First-principles data

The complex formed by a Ti substitutional on Hf and an Al substitutional on Zr in ZrHfO4 (Pc) (polar orthorhombic phase, Hf and Zr in alternate (001) planes, charge -1, atom: Ti with 7 O at 1.89 to 2.62 Å, part of the defect) was studied in r2SCAN ΔSCF (remark: such values missed their lab check, which had only other elements), where its core-level Ti 2p binding-energy shift (relative to Ti on Hf's site at charge 0) equals -0.39 eV, its initial-state part of the Ti 2p shift (relative to Ti on Hf's site at charge 0) equals -0.49 eV and its final-state (screening) part of the Ti 2p shift (relative to Ti on Hf's site at charge 0) equals 0.10 eV.

Within HSE06 ΔSCF on r2SCAN geometries, Ba on Hf's site next to Ti on Hf's site in monoclinic HfO2 (P21/c) (charge -2, atom: Ti with 6 O at 1.76 to 2.16 Å, part of the defect) (remark: such values missed their lab check, which had only other elements) is found to have a core-level Ti 2p binding-energy shift (relative to Ti on Hf's site at charge 0) of -0.84 eV.

Within LAK ΔSCF on r2SCAN geometries, a Ti atom (bonded to 5 N at 2.07 to 2.16 Å; 2.2 Å from the defect's centre; 4.3 Å into the electrode from the electrode's other outer plane) at an N vacancy (4.3 Å into the electrode from the electrode's outer plane) in a stack of metal-insulator-metal stack of monoclinic (010) ZrO2 with (001) TiN electrodes and an additional oxygen dose of 5.5 × 10¹⁴ atoms/cm² (remark: atoms' shifts narrowly missed their lab check; one small model of the interface) is found to have a core-level Ti 2p binding-energy shift (relative to the same atom without the defect) of -0.25 eV.